Calculated properties

We ran DFT-PBEsol on La/P co-substituted Pca2₁ HfO2 (La on 3.12% of cation sites, P on 3.12% of cation sites) (stress-free, one quasi-random Hf30LaPO64 cell, uniform polarization reversal with the polar and spacer layers swapping roles) (remark: not checked against measurements) and found that its reaction energy of polarization switching, E_final − E_initial, without dopant rearrangement is 6.9 meV per formula unit and its spontaneous polarization Ps (half the switched charge along c) is 46.8 μC/cm².
We ran DFT-PBEsol on La/P co-substituted Pca2₁ Hf0.5Zr0.5O2 (La on 3.12% of cation sites, P on 3.12% of cation sites) (stress-free, one quasi-random Hf15Zr15LaPO64 cell, uniform polarization reversal through the tetragonal structure) (remark: not checked against measurements) and found that its reaction energy of polarization switching, E_final − E_initial, without dopant rearrangement is -6.4 meV per formula unit and its spontaneous polarization Ps (half the switched charge along c) is 42.1 μC/cm².
When Mg/W co-substituted Pca2₁ ZrO2 (Mg on 3.12% of cation sites, W on 3.12% of cation sites) (stress-free, one quasi-random Zr30MgWO64 cell, uniform polarization reversal with the polar and spacer layers swapping roles) is calculated with DFT (LDA) (remark: not checked against measurements), the reaction energy of polarization switching, E_final − E_initial, without dopant rearrangement is -1.0 meV per formula unit and the spontaneous polarization Ps (half the switched charge along c) is 55.8 μC/cm².
When polar orthorhombic (Pca21) Hf0.25Zr0.75O2 with Si on 3.12% of the cation sites (stress-free, one quasi-random Zr24Hf7SiO64 cell, uniform polarization reversal with the polar and spacer layers swapping roles) is calculated with DFT (r2SCAN) (remark: not checked against measurements), the reaction energy of polarization switching, E_final − E_initial, without dopant rearrangement is 0.7 meV per formula unit and the spontaneous polarization Ps (half the switched charge along c) is 45.4 μC/cm².
When substoichiometric polar Pca2_1 Hf0.5Zr0.5O2 with uncompensated oxygen vacancies occupying 3.12% of the O sublattice ((001) film at -2% biaxial strain, one quasi-random Hf16Zr16O62 cell, uniform polarization reversal with the polar and spacer layers swapping roles) is calculated with DFT (r2SCAN) (remark: not checked against measurements), the reaction energy of polarization switching, E_final − E_initial, without dopant rearrangement is 11.6 meV per formula unit and the spontaneous polarization Ps (half the switched charge along c) is 59.2 μC/cm².
We ran DFT (r2SCAN) on Mg-doped polar orthorhombic (Pca2_1) HfO2 with Mg on 3.12% of cation sites, compensating vacancies on 1.56% and uncompensated vacancies on 1.56% of the O sites (stress-free, one quasi-random Hf31MgO62 cell, uniform polarization reversal with the polar and spacer layers swapping roles) (remark: not checked against measurements) and found that its reaction energy of polarization switching, E_final − E_initial, without dopant rearrangement is 24.9 meV per formula unit and its spontaneous polarization Ps (half the switched charge along c) is 49.1 μC/cm².
We ran DFT (LDA) on polar orthorhombic (Pca21) HfO2 with La on 6.25% of the cation sites and Ta on 6.25% of the cation sites ((001) film at +2% biaxial strain, one quasi-random Hf28La2Ta2O64 cell, uniform polarization reversal through the tetragonal structure) (remark: not checked against measurements; the tetragonal structure is no minimum here, so the path may pass by others) and found that its reaction energy of polarization switching, E_final − E_initial, without dopant rearrangement is -5.9 meV per formula unit and its spontaneous polarization Ps (half the switched charge along c) is 48.1 μC/cm².
We ran DFT-PBEsol on polar orthorhombic (Pca21) ZrO2 with Ce on 12.5% of the cation sites ((111) film at +2% biaxial strain, one quasi-random Zr28Ce4O64 cell, uniform polarization reversal through the tetragonal structure) (remark: not checked against measurements) and found that its reaction energy of polarization switching, E_final − E_initial, without dopant rearrangement is -2.1 meV per formula unit and its spontaneous polarization Ps (half the switched charge along c) is 42.3 μC/cm².
We ran DFT (r2SCAN) on ZrO2 (polar orthorhombic, No. 29) doped with Sc on 3.12% of cation sites and Cl on 1.56% of anion sites (stress-free, one quasi-random Zr31ScO63Cl cell, uniform polarization reversal with the polar and spacer layers swapping roles) (remark: not checked against measurements) and found that its reaction energy of polarization switching, E_final − E_initial, without dopant rearrangement is 26.8 meV per formula unit and its spontaneous polarization Ps (half the switched charge along c) is 47.3 μC/cm².
When Hf0.5Zr0.5O2 (polar orthorhombic Pca2₁) doped with Mg on 6.25% of the cation sublattice and charge-balanced by vacancies on 3.12% of O sites ((001) film at +2% biaxial strain, one quasi-random Hf15Zr15Mg2O62 cell, uniform polarization reversal through the tetragonal structure) is calculated with DFT-PBEsol (remark: not checked against measurements; the tetragonal structure is distorted), the reaction energy of polarization switching, E_final − E_initial, without dopant rearrangement is 2.1 meV per formula unit and the spontaneous polarization Ps (half the switched charge along c) is 40.9 μC/cm².
When ZrO2 (polar orthorhombic Pca2₁) doped with In on 6.25% of the cation sublattice and charge-balanced by vacancies on 1.56% of O sites ((001) film at +2% biaxial strain, one quasi-random Zr30In2O63 cell, uniform polarization reversal with the polar and spacer layers swapping roles) is calculated with DFT (r2SCAN) (remark: not checked against measurements), the reaction energy of polarization switching, E_final − E_initial, without dopant rearrangement is 4.6 meV per formula unit and the spontaneous polarization Ps (half the switched charge along c) is 39.9 μC/cm².
When ZrO2 (polar orthorhombic, No. 29) doped with Y on 6.25% of cation sites and Cl on 3.12% of anion sites (stress-free, one quasi-random Zr30Y2O62Cl2 cell, uniform polarization reversal with the polar and spacer layers swapping roles) is calculated with r2SCAN+rVV10 (remark: not checked against measurements), the reaction energy of polarization switching, E_final − E_initial, without dopant rearrangement is 55.9 meV per formula unit and the spontaneous polarization Ps (half the switched charge along c) is 45.1 μC/cm².
When Ba/Nb co-substituted Pca2₁ Hf0.5Zr0.5O2 (Ba on 6.25% of cation sites, Nb on 12.5% of cation sites) (stress-free, one quasi-random Hf13Zr13Nb4Ba2O64 cell, uniform polarization reversal with the polar and spacer layers swapping roles) is calculated with DFT (LDA) (remark: not checked against measurements), the reaction energy of polarization switching, E_final − E_initial, without dopant rearrangement is 0.5 meV per formula unit and the spontaneous polarization Ps (half the switched charge along c) is 52.8 μC/cm².